First-principles data

| compound | symmetry | case | method | remark | result |
|---|---|---|---|---|---|
| Cs4Ga2(NH2)(OH)2F7 | No. 1 | - | HSE06 hybrid DFT | - | computed least direct gap 5.07 eV; computed band gap with spin-orbit coupling 5.07 eV; density 4.05 g/cm³; energy above competing phases 72 meV/atom |
| BaNi2AsP | I4mm | - | r2SCAN meta-GGA | - | volume 19.2 Å³ per atom |
| Sm3InS6 | No. 58 | - | r2SCAN meta-GGA | - | bulk modulus 85 GPa |
| Er2AgO4 | Cmce | neutral O vacancy | r2SCAN meta-GGA | 4f moments left out | change of the net moment by a vacancy 0.00 μB |
| Mn4Rh6O19 | No. 2 | - | r2SCAN meta-GGA | - | formation energy -1.35 eV per atom |
| TlInUS3 | No. 63 | - | r2SCAN+rVV10 | - | formation energy -1.04 eV per atom |
| CaHfN2 | P4/nmm | - | HSE06 with spin-orbit coupling where it matters, at 300 K | - | density-of-states mass of the holes in HSE06 0.74 mₑ |
| ZnAl2P2S | No. 44 | - | r2SCAN meta-GGA | - | net magnetic moment 0.00 μB per atom |
| Rb2Cu2TeS (100) surface | No. 11 | - | r2SCAN meta-GGA | - | ionization potential 3.48 eV |
| Ti3Al2Bi | No. 129 | - | r2SCAN meta-GGA | - | volume 20.1 Å³ per atom |
| PtSiS | No. 29 | - | r2SCAN meta-GGA | - | binding energy of a hydrogen-like acceptor 20.5 meV; orbital radius of a hydrogen-like acceptor 19.4 Å; binding energy of a hydrogen-like donor 12.7 meV; orbital radius of a hydrogen-like donor 31.9 Å; static permittivity that screens a point charge 17.8 |
| Rb5Ti12N18 | No. 10 | - | r2SCAN meta-GGA | - | formation energy -1.37 eV per atom |
| KW5ReAsTe7 (001) surface | No. 1 | - | r2SCAN meta-GGA | on the K side of (001), C next to Re, H to As and Re | energy of CH4's fragments side by side in r2SCAN 0.55 eV |
| Nd3AsSe3 | No. 198 | - | r2SCAN+rVV10 | - | formation energy -2.10 eV per atom |
| NiRhAl2 | No. 225 | - | DFT (PBEsol) | - | volume 12.6 Å³ per atom |
| Bi23MoAs8Te24 | No. 8 | - | r2SCAN+rVV10 | - | shear modulus 16 GPa; Young's modulus 40 GPa |